compound  space group  case  method  remark  b(⁹¹Zr) (axial hf coupling, A∥ = a + 2b) [MHz]
monoclinic ZrO₂  P2₁/c, No. 14  Hᵢ-La_Zr, charge -1, spin 1/2, about C1 symmetry, nucleus: Zr with 7 O at 2.14 to 2.23 Å and 1 H at 2.37 Å, with the most spin  r2SCAN on HSE06 geometries  hardly checked against measurements for such a metal; this charge is never the stable one; the orbital term is left out, and may be large; the isotropic part lacks core polarization; in a test radical the isotropic part was over 25% off the all-electron value  -10.1
ordered Hf₀.₅Zr₀.₅O₂  Pc, No. 7  W_Hf-Al_Hf, polar orthorhombic phase, Hf and Zr in alternate (001) planes, charge 0, spin 1/2, about C1 symmetry, nucleus: Zr with 7 O at 2.01 to 2.35 Å, 3.46 Å from the atom with the most spin  PBEsol on HSE06 geometries  hardly checked against measurements for such a metal; the isotropic part lacks core polarization  0.46